We ran DFT-HSE06 on the (11-20) surface of GaMn4C2As (P-6m2, no. 187) (thickness t = 5.8 Å) (remark: doubtful: it includes the strain energy of another functional's geometry) and found that its γ_surf is 1.31 J/m².

We ran DFT (LDA) on the (110) surface of CsVS3 (P-1) (9.9 Å film) (remark: doubtful: it includes the strain energy of another functional's geometry) and found that its γ_surf is 0.33 J/m².